DFT results

1. La<sub>3</sub>Pd<sub>3</sub>In<sub>2</sub>Sn (Amm2): r2SCAN nearest-neighbour bond length d(Pd–Sn) 2.81 Å, nearest-neighbour bond length d(Pd–In) 2.84 Å, nearest-neighbour bond length d(La–Pd) 3.13 Å
2. Th<sub>2</sub>Hg<sub>3</sub>Sn<sub>3</sub> (Pmmm): r2SCAN distance between nearest mercury atoms 3.24 Å, nearest-neighbour bond length d(Hg–Sn) 3.27 Å, nearest-neighbour bond length d(Th–Sn) 3.27 Å
3. EuGe(BO3)2 (R-3): r2SCAN nearest-neighbour bond length d(B–O) 1.38 Å, nearest-neighbour bond length d(Ge–O) 1.89 Å, nearest-neighbour bond length d(Eu–O) 2.53 Å
4. Sc<sub>2</sub>MgCu (P4/mmm): r2SCAN nearest-neighbour bond length d(Sc–Cu) 2.78 Å, nearest-neighbour bond length d(Sc–Mg) 3.24 Å
5. Y<sub>2</sub>W<sub>2</sub>O<sub>9</sub> (P-1): r2SCAN nearest-neighbour bond length d(W–O) 1.79 Å, nearest-neighbour bond length d(Y–O) 2.30 Å
6. Pu<sub>3</sub>Ga<sub>4</sub>Al<sub>7</sub> (C2/m): r2SCAN nearest-neighbour bond length d(Ga–Al) 2.53 Å, nearest-neighbour bond length d(Pu–Ga) 3.09 Å
7. Rb<sub>2</sub>CrPu<sub>3</sub>O<sub>12</sub> (C2/m): r2SCAN nearest-neighbour bond length d(Pu–O) 1.90 Å, nearest-neighbour bond length d(Cr–O) 1.91 Å, nearest-neighbour bond length d(Rb–O) 3.24 Å
8. V<sub>2</sub>RuIr<sub>5</sub> (Pbam): r2SCAN nearest-neighbour bond length d(V–Ir) 2.65 Å, nearest-neighbour bond length d(V–Ru) 2.66 Å, distance between nearest iridium atoms 2.69 Å
9. Tl2ZnSe4 (I-4): r2SCAN+rVV10 nearest-neighbour bond length d(Zn–Se) 2.46 Å, nearest-neighbour bond length d(Tl–Se) 2.67 Å
10. Y3Rh2 (P4/mbm): r2SCAN nearest-neighbour bond length d(Y–Rh) 2.92 Å
11. NpAgSb<sub>2</sub> (P4/nmm): r2SCAN nearest-neighbour bond length d(Ag–Sb) 2.89 Å, distance between nearest antimony atoms 3.07 Å, nearest-neighbour bond length d(Np–Sb) 3.22 Å
12. SrPd<sub>4</sub>GaSn<sub>2</sub> (R-3m): r2SCAN nearest-neighbour bond length d(Pd–Ga) 2.46 Å, nearest-neighbour bond length d(Pd–Sn) 2.61 Å, nearest-neighbour bond length d(Sr–Pd) 3.39 Å
13. Nb<sub>2</sub>RuPtSn<sub>2</sub> (I-42d): r2SCAN nearest-neighbour bond length d(Nb–Ru) 2.66 Å, nearest-neighbour bond length d(Ru–Sn) 2.68 Å, nearest-neighbour bond length d(Pt–Sn) 2.70 Å
14. RhNb<sub>5</sub>Te<sub>12</sub> (C2/m): r2SCAN+rVV10 nearest-neighbour bond length d(Rh–Te) 2.71 Å, nearest-neighbour bond length d(Nb–Te) 2.75 Å
15. C<sub>13</sub>H<sub>11</sub>N<sub>7</sub>O<sub>3</sub> (P2/c): r2SCAN+rVV10 nearest-neighbour bond length d(H–N) 1.02 Å, nearest-neighbour bond length d(C–H) 1.08 Å, nearest-neighbour bond length d(C–O) 1.22 Å, distance between nearest nitrogen atoms 1.25 Å, nearest-neighbour bond length d(C–N) 1.34 Å, distance between nearest carbon atoms 1.39 Å
16. Y<sub>2</sub>Ni<sub>12</sub>As<sub>7</sub> (P-6): r2SCAN nearest-neighbour bond length d(Ni–As) 2.25 Å, nearest-neighbour bond length d(Y–As) 2.96 Å
17. Sr<sub>3</sub>In<sub>4</sub>Ge<sub>4</sub> (Immm): r2SCAN distance between nearest germanium atoms 2.68 Å, nearest-neighbour bond length d(In–Ge) 2.83 Å, nearest-neighbour bond length d(Sr–Ge) 3.30 Å
18. ordered PtGa<sub>0.75</sub>Al<sub>0.25</sub> (R3): r2SCAN nearest-neighbour bond length d(Pt–Ga) 2.59 Å, nearest-neighbour bond length d(Pt–Al) 2.61 Å
19. Ba<sub>6</sub>Pt<sub>2</sub>PI<sub>3</sub> (C2/m): r2SCAN+rVV10 nearest-neighbour bond length d(Ba–Pt) 3.14 Å, nearest-neighbour bond length d(Ba–P) 3.17 Å, nearest-neighbour bond length d(Ba–I) 3.64 Å
20. Sc<sub>3</sub>Cu<sub>2</sub>Al<sub>7</sub> (R-3m): r2SCAN nearest-neighbour bond length d(Cu–Al) 2.49 Å, distance between nearest aluminum atoms 2.61 Å, nearest-neighbour bond length d(Sc–Cu) 3.07 Å, nearest-neighbour bond length d(Sc–Al) 3.08 Å
21. Sc<sub>2</sub>Mo (P4/nmm): r2SCAN distance between nearest molybdenum atoms 2.67 Å, nearest-neighbour bond length d(Sc–Mo) 2.89 Å, distance between nearest scandium atoms 3.21 Å
22. La<sub>3</sub>Cu<sub>3</sub>Al<sub>8</sub> (Immm): r2SCAN nearest-neighbour bond length d(Cu–Al) 2.47 Å, nearest-neighbour bond length d(La–Al) 3.21 Å
23. La<sub>2</sub>Co<sub>2</sub>Zn<sub>2</sub>C (C2/m): r2SCAN nearest-neighbour bond length d(Co–C) 1.76 Å, nearest-neighbour bond length d(Co–Zn) 2.41 Å, nearest-neighbour bond length d(La–C) 2.75 Å
24. AuSn3As2 (Immm): r2SCAN nearest-neighbour bond length d(Sn–As) 2.84 Å, nearest-neighbour bond length d(Au–Sn) 2.86 Å